Simulation summary

HSE06 predicts that an interstitial nitrogen atom in fluorite CaF₂ (remark: the guest may have taken a host atom's site) has a nearest-neighbor N-Ca distance (charge state -3) of 2.12 angstrom.